{"formula": "reaction Ru(dmbd)(CO)2* → Ru(dmbd)(CO)* + CO* on Ru(10-15)", "case": "dmbd: 2,3-dimethylbutadiene", "xc": "harmonic transition-state theory on RPBE//rev-vdW-DF2", "remark": "a bond is so stretched that an adsorbate may be little more than its pieces; the barrier may be far too high, as the path may not begin at the reactant's lowest pose; the path may not begin at the reactant's pose", "log10 of the forward rate constant in s⁻¹ (200 °C)": 7.4, "log10 of the forward rate constant in s⁻¹ (300 °C)": 8.3, "log10 of the forward rate constant in s⁻¹ (400 °C)": 8.9}